DFT results

Formula & Case & Functional & Remark & Result \\
\hline
O interstitial near the SiO$_2$–Si(001) interface & 0.4 Å on the Si side of interface 1, coordinated by 2 Si at charge +2 and by 2 Si at charge -2 & HISS & one site in one model; includes a wider rearrangement of the stack; its rebonding leaves an atom further out short of a bond; the defect moves or rebonds away from this site; the same calculation in HSE06 missed its lab check & Hubbard U of the defect level, U_eff, with q = -1 as the middle charge state -2.10 eV \\
O vacancy near the interface of nitrided SiO2 on 4H-SiC(11-20) & 4.6 Å from interface 1 in a-SiO$_2$, coordinated by 2 Si & DFT-r2SCAN & one site in one model; the same calculation in HSE06 missed its lab check & Hubbard U of the defect level, U_eff, with q = +1 as the middle charge state -2.20 eV \\
interstitial O near the interface of amorphous HfO2 on amorphous Al2O3 & 4.4 Å into the amorphous HfO2 from interface 2, bonded to 1 Hf + 2 O at charge +2, bonded to 3 Hf at charge -2 & HISS & one site in one model; the same calculation in HSE06 missed its lab check & Hubbard U of the defect level, U_eff, with q = +1 as the middle charge state 0.84 eV \\
O-vacancy defect near the interface of an amorphous ZrO$_2$ film on amorphous Al$_2$O$_3$ & z = 0.0 Å into a-Al$_2$O$_3$ (z = 0 at interface 1), bonding neighbors: 2 Al, 1 Zr & HISS & one site in one model; not converged with the cell's size; an unsure charge correction; a lower structure may be missing; the same calculation in HSE06 missed its lab check & Hubbard U of the defect level, U_eff, with q = +1 as the middle charge state 0.44 eV \\
V_N near the SiO$_2$/GaN(1$\bar{1}$00) interface & in GaN, 1.7 Å from interface 1, bonded to 4 Ga atoms & DFT-HSE06 & one site in one model; the defect moves or rebonds away from this site; its rebonding leaves an atom further out short of a bond; this method missed its lab check & Hubbard U of the defect level, U_eff, with q = +1 as the middle charge state 3.75 eV \\
interstitial H near the interface of Al2O3 on 4H-SiC(0001) & 5.1 Å into the 4H-SiC from interface 2, the C face, (000-1), of 4H-SiC against Al2O3, bonded to 1 C + 1 Si at charge +1, bonded to 3 Si at charge -1 & TASK & one site in one model; the same calculation in HSE06 missed its lab check & Hubbard U of the defect level, U_eff, with q = 0 as the middle charge state -1.29 eV \\
Al vacancy near the interface of SiO$_2$ deposited on the polar faces of Al$_{0.25}$Ga$_{0.75}$N & 5.9 Å into the Al$_{0.25}$Ga$_{0.75}$N from interface 1, the metal face, (0001), of Al$_{0.25}$Ga$_{0.75}$N against SiO$_2$, site bonded to 4 N & HISS & one site in one model; the defect moves or rebonds away from this site; includes a wider rearrangement of the stack; not converged with the cell's size; an unsure charge correction; the same calculation in HSE06 missed its lab check & Hubbard U of the defect level, U_eff, with q = +3 as the middle charge state 0.80 eV \\
H interstitial near the interface of fully strained Al$_{0.5}$Ga$_{0.5}$N on GaN(0001) & interface 1: Ga-face GaN(0001)/Al$_{0.5}$Ga$_{0.5}$N, 5.3 Å into GaN, coordination: 1 N (q = +1), 3 Ga (q = -1) & DFT-HSE06 & one site in one model; its depth differs with its charge; this method missed its lab check & Hubbard U of the defect level, U_eff, with q = 0 as the middle charge state -1.76 eV \\
O interstitial near the amorphous HfO$_2$/amorphous InGaZnO$_4$ interface & 3.2 Å into the amorphous HfO2 from interface 2, bonded to 1 Hf + 1 O at charge +2, bonded to 1 Ga + 2 In + 1 Zn at charge -2 & DFT-r2SCAN & one site in one model; the defect moves or rebonds away from this site; not converged with the cell's size; its depth differs with its charge; the same calculation in HSE06 missed its lab check & Hubbard U of the defect level, U_eff, with q = -1 as the middle charge state -1.56 eV \\
near-interface V_As in a pseudomorphic In$_{0.5}$Al$_{0.5}$As/In$_{0.5}$Ga$_{0.5}$As(001) heterostructure & 0.7 Å into the In0.5Ga0.5As from interface 1, at a site bonded to 1 Al + 1 Ga + 2 In & HISS & one site in one model; the same calculation in HSE06 missed its lab check & Hubbard U of the defect level, U_eff, with q = +2 as the middle charge state -0.56 eV; Hubbard U of the defect level, U_eff, with q = +1 as the middle charge state 1.39 eV; Hubbard U of the defect level, U_eff, with q = 0 as the middle charge state -0.01 eV; Hubbard U of the defect level, U_eff, with q = -1 as the middle charge state 0.46 eV \\
O interstitial near the amorphous Al$_2$O$_3$/amorphous SiO$_2$ interface & in a-Al$_2$O$_3$, 2.6 Å from interface 1, bonded to 1 Al + 1 Si for q = +1 and 1 Al + 1 Si for q = -2 & DFT-r2SCAN & one site in one model; includes a wider rearrangement of the stack; the defect moves or rebonds away from this site; not converged with the cell's size; an unsure charge correction; its depth differs with its charge; the same calculation in HSE06 missed its lab check & Hubbard U of the defect level, U_eff, with q = -1 as the middle charge state 0.72 eV \\
substitutional Mg on an Hf site near the amorphous HfO$_2$/amorphous InGaZn$_4$O$_7$ interface & 0.7 Å from interface 1 in a-HfO$_2$, coordinated by 5 O & DFT-HSE06 & one site in one model; involves a charge at which the stack's own anions bond to each other; this method missed its lab check & Hubbard U of the defect level, U_eff, with q = 0 as the middle charge state 0.65 eV \\
substitutional Si on an Ga site near the amorphous Al$_2$O$_3$/amorphous InGaZnO$_4$ interface & 0.3 Å from interface 2 in a-InGaZnO$_4$, coordinated by 5 O & DFT-r2SCAN & one site in one model; involves a charge at which the stack's own anions bond to each other; not converged with the cell's size; an unsure charge correction; the same calculation in HSE06 missed its lab check & Hubbard U of the defect level, U_eff, with q = +2 as the middle charge state -0.17 eV \\
In on Hf's site near the interface of amorphous HfO2 on amorphous In2O3 & 2.2 Å into the amorphous HfO2 from interface 1, at a site bonded to 6 O & DFT-r2SCAN & one site in one model; involves a charge at which the stack's own anions bond to each other; the same calculation in HSE06 missed its lab check & Hubbard U of the defect level, U_eff, with q = 0 as the middle charge state -0.39 eV \\
extra C atom at an interstitial site near the SiO$_2$/Si$_3$N$_4$ interface & 1.3 Å into the amorphous SiO2 from interface 2, bonded to 1 N + 1 O + 1 Si at charge +2, bonded to 1 O + 2 Si at charge -2 & TASK & one site in one model; the defect moves or rebonds away from this site; the same calculation in HSE06 missed its lab check & Hubbard U of the defect level, U_eff, with q = -1 as the middle charge state 1.32 eV \\
interstitial K near the interface of Si4O5N2 on Si(001) & 0.3 Å into the Si from interface 2, bonded to 1 H + 2 N + 6 O at charge +1, bonded to 1 H + 2 N + 2 O + 2 Si at charge -1 & DFT-r2SCAN & one site in one model; includes a wider rearrangement of the stack; its depth differs with its charge; the same calculation in HSE06 missed its lab check & Hubbard U of the defect level, U_eff, with q = 0 as the middle charge state -2.01 eV \\
V_Si defect in the near-interface region of SiO$_2$-on-Si$_{0.75}$Ge$_{0.25}$(110) with Si$_{0.75}$Ge$_{0.25}$ pseudomorphically strained to Si & 6.5 Å deep in Si$_{0.75}$Ge$_{0.25}$ from interface 2, site coordinated by 2 Ge and 2 Si & DFT-r2SCAN & one site in one model; the same calculation in HSE06 missed its lab check & Hubbard U of the defect level, U_eff, with q = +1 as the middle charge state 0.13 eV; Hubbard U of the defect level, U_eff, with q = 0 as the middle charge state 0.68 eV \\